formula, symmetry, method, result
Sn₄Pb₃Ce₃, Cmmm, r2SCAN, Pb 6p PDOS per atom integrated over occupied states 2.3; centroid of the occupied Pb 6p PDOS (E_F = 0) -2.48 eV; Sn 5s PDOS per atom integrated over occupied states 1.5; centroid of the occupied Sn 5s PDOS (E_F = 0) -6.95 eV; Sn 5p PDOS per atom integrated over occupied states 2.5; centroid of the occupied Sn 5p PDOS (E_F = 0) -2.12 eV
PuBiYO₂, I4mm, r2SCAN, Y 4d PDOS per atom integrated over occupied states 1.4; centroid of the occupied Y 4d PDOS (E_F = 0) -4.48 eV; Bi 6s PDOS per atom integrated over occupied states 1.7; centroid of the occupied Bi 6s PDOS (E_F = 0) -10.68 eV; Bi 6p PDOS per atom integrated over occupied states 3.6; centroid of the occupied Bi 6p PDOS (E_F = 0) -2.05 eV
Cu₂AgSiS₄, I4̄2m, r2SCAN, Ag 4d PDOS per atom integrated over occupied states 9.8; centroid of the occupied Ag 4d PDOS (E_F = 0) -3.56 eV; Cu 3d PDOS per atom integrated over occupied states 9.7; centroid of the occupied Cu 3d PDOS (E_F = 0) -1.99 eV; Si 3p PDOS per atom integrated over occupied states 2.2; S 3p PDOS per atom integrated over occupied states 4.8
GaYLaGe, Amm2, r2SCAN, Ga 4s PDOS per atom integrated over occupied states 1.1; centroid of the occupied Ga 4s PDOS (E_F = 0) -6.09 eV; Ga 4p PDOS per atom integrated over occupied states 2.2; centroid of the occupied Ga 4p PDOS (E_F = 0) -2.09 eV; Ge 4s PDOS per atom integrated over occupied states 1.3; centroid of the occupied Ge 4s PDOS (E_F = 0) -8.52 eV
Tl2Ga2Sb2O7, P-3m1, r2SCAN, Ga 4p PDOS per atom integrated over occupied states 0.8; VBM-referenced center of mass of the occupied Ga 4p partial DOS -3.44 eV; Sb 5s PDOS per atom integrated over occupied states 1.4; VBM-referenced center of mass of the occupied Sb 5s partial DOS -5.97 eV; Sb 5p PDOS per atom integrated over occupied states 1.6; VBM-referenced center of mass of the occupied Sb 5p partial DOS -2.87 eV
ZnCe, Pm3̄m, r2SCAN, Ce 5d PDOS per atom integrated over occupied states 2.7; centroid of the occupied Ce 5d PDOS (E_F = 0) -1.62 eV; Ce 4f PDOS per atom integrated over occupied states 1.1; centroid of the occupied Ce 4f PDOS (E_F = 0) -0.42 eV; Zn 3d PDOS per atom integrated over occupied states 9.9; centroid of the occupied Zn 3d PDOS (E_F = 0) -7.18 eV
CuScSi, Pnma, r2SCAN, Sc 3d PDOS per atom integrated over occupied states 1.9; centroid of the occupied Sc 3d PDOS (E_F = 0) -2.26 eV; Cu 3d PDOS per atom integrated over occupied states 9.7; centroid of the occupied Cu 3d PDOS (E_F = 0) -3.80 eV; Si 3p PDOS per atom integrated over occupied states 3.5; centroid of the occupied Si 3p PDOS (E_F = 0) -3.08 eV
cubic Laves phase Ru₂La, -, r2SCAN, La 5d PDOS per atom integrated over occupied states 2.3; centroid of the occupied La 5d PDOS (E_F = 0) -2.29 eV; La 4f PDOS per atom integrated over occupied states 0.2; centroid of the occupied La 4f PDOS (E_F = 0) -1.42 eV; Ru 4d PDOS per atom integrated over occupied states 7.2; centroid of the occupied Ru 4d PDOS (E_F = 0) -2.09 eV